Simulation summary

C_B(-1,-1) C_B(0,0) C_B(1,0) C_B(1,1) C_N(-1,-1) C_N(0,0) C_N(1,0) Be_B(0,-1) defect complex in hBN at strain ε = (0%, +1%) / ΔSCF with r2SCAN / triplet energy relative to the ground state: 2.53 eV